Calculated properties

B19 TiAu (space group Pmma), (001) in-plane biaxial strain of +0.5% by DFT-r2SCAN → longest center-to-vertex distance in the Au coordination polyhedron 2.976 Å, relative change in the (001) interplanar spacing -0.459 %
BaAu2P4 (space group Fddd), (010) in-plane biaxial strain of +1% by DFT-HSE06 → longest center-to-vertex distance in the Au coordination polyhedron 2.367 Å, relative change in the (010) interplanar spacing -1.228 %
AuBr3 (space group P-1), at 4.5 GPa by HSE06+D3 → longest center-to-vertex distance in the Au coordination polyhedron 2.470 Å, volume change -22.00 %
η-AuSn4 (space group Ccce), uniaxial strain ε = +0.8% along [001] by DFT-r2SCAN → longest center-to-vertex distance in the Au coordination polyhedron 2.907 Å, avg. transverse strain ε_T -0.223 %